{"compound": "C12H16K2N12O16Zn", "space_group": "C2/m", "method": "r2SCAN+rVV10", "elastic stiffness C44 [GPa]": 2.0, "elastic stiffness C55 [GPa]": 7.4, "elastic stiffness C66 [GPa]": 19.9, "elastic stiffness C15 [GPa]": -3.6, "elastic stiffness C25 [GPa]": 0.3, "elastic stiffness C35 [GPa]": 0.6}
{"compound": "Ti₆Rh₅Zn", "space_group": "C2/m, no. 12", "method": "DFT (r2SCAN)", "minimum Ti–Rh interatomic distance [angstrom]": 2.55, "shortest Ti–Ti bond length [angstrom]": 2.61, "minimum Ti–Zn interatomic distance [angstrom]": 2.70}
{"compound": "Mg₃Ag₁₂Zn", "space_group": "P4/mmm, no. 123", "method": "DFT (r2SCAN)", "occupation n_4d per Ag atom": 9.9, "normalized first moment of the occupied Ag 4d projected density of states about EF [eV]": -5.09, "occupation n_3d per Zn atom": 10, "normalized first moment of the occupied Zn 3d projected density of states about EF [eV]": -7.71}
{"compound": "YPtGa₄", "space_group": "P1̄, no. 2", "method": "DFT (r2SCAN)", "occupation n_4p per Ga atom": 2.1, "normalized first moment of the occupied Ga 4p projected density of states about EF [eV]": -3.74}
{"compound": "SrCo2F6", "space_group": "P-31m", "method": "r2SCAN+U", "bulk/shear modulus ratio": 2.93, "compressional wave velocity [km/s]": 5.17, "S-wave velocity VS [km/s]": 2.50, "average sound velocity [km/s]": 2.81, "Debye characteristic temperature [K]": 345, "minimum lattice contribution to the thermal conductivity [W/(m K)]": 0.96}
{"compound": "Rb₃Tl₃CrBr₈", "space_group": "C2/m, no. 12", "method": "hybrid DFT (HSE06)", "theoretical E_gap [eV]": 2.9}
{"compound": "CsTlF2", "space_group": "C2/m", "method": "hybrid DFT (HSE06)", "theoretical E_gap [eV]": 4.7}
{"compound": "FrCoFeF₆", "space_group": "Imma, no. 74", "method": "r2SCAN+U shifted to the HSE06 gap", "theoretical onset energy in excess of the band gap Eg [eV]": 1.43, "photon energy at which the direct absorption coefficient reaches 10 μm⁻¹ [eV]": 4.69, "direct-transition absorption coefficient α(589 nm) [per μm]": 0.00, "ideal solar cell efficiency η (thickness L = 0.5 μm, direct absorption) [%]": 0.8}
{"compound": "Y₈GaSn₂", "space_group": "C2/m, no. 12", "method": "DFT (r2SCAN)", "ħω_p [eV]": 1.57, "rms band velocity at the Fermi level [×10⁵ m/s]": 1.76, "product of resistivity and mean free path [×10⁻¹⁶ Ω m²]": 38.4, "plasma frequency along the direction where it is lowest [eV]": 1.41, "largest principal value of ωp [eV]": 1.69, "ρλ along the most favorable axis [×10⁻¹⁶ Ω m²]": 34.7}
{"compound": "CaVRh₂", "space_group": "P4/mmm, no. 123", "method": "DFT (r2SCAN)", "average vanadium spin moment with its induced spin polarisation included [μ_B]": 0.78}
{"compound": "La4Sb3O4", "space_group": "Amm2", "method": "DFT (r2SCAN)", "average Bader volume of La [Å³]": 20.8, "average Bader volume of Sb [Å³]": 39.2, "average Bader volume of O [Å³]": 14.7}
{"compound": "Ca₄Au₉Al₁₃", "space_group": "P6̄m2, no. 187", "method": "DFT (r2SCAN)", "average Ca Bader charge [e]": 1.43, "average Au Bader charge [e]": -2.99, "average Al Bader charge [e]": 1.63}